Simulation summary

crystal, symmetry, system, method, lowest q = 0 optical phonon frequency ν_opt (minus sign if imaginary) [cm⁻¹]
ordered ZnS0.5Te0.5, P3m1, external pressure of 1.5 GPa, GGA-PBE, 46.02